Simulation summary

* low-density amorphous InGaZnO₄ (5.53 g/cm³), 24 Zn atoms, quenched, defect-free, sample ID 7: r²SCAN (remark: not checked against measurements; a learned potential made the glass) initial-state Zn 1s core-electron binding energy (CEBE) relative to the mean of all Zn atoms, averaged across the 21 with bonds to 4 O 0.01 eV, initial-state Zn 1s core-electron binding energy (CEBE) relative to the mean of all Zn atoms, averaged across the 3 with bonds to 5 O -0.07 eV